Within r²SCAN, CaNi2Cu3 (P6/mmm) is found to have an elastic constant (C11) of 176 GPa, an elastic constant (C12) of 81.9 GPa, an elastic constant (C13) of 84.9 GPa, an elastic constant (C33) of 241 GPa and an elastic constant (C44) of 63.3 GPa.

Within r2SCAN+SOC, orthorhombic Cl4 Li2 V1 (Cmmm) is found to have an orbital moments (spins along a, V) of -0.022 μB and an orbital moments (spins along b, V) of -0.022 μB.

monoclinic ordered Sc3AsSe1.5S0.5 (C2/m) was studied in r²SCAN, where its formation energy equals -1.8 eV/atom.

monoclinic Al1 Ba12 Ga6 (C2/m) was studied in r²SCAN, where its nearest neighbours (Ga–Ga) equals 2.45 Å, its nearest neighbours (Ba–Ga) equals 3.37 Å and its nearest neighbours (Ba–Al) equals 4.06 Å.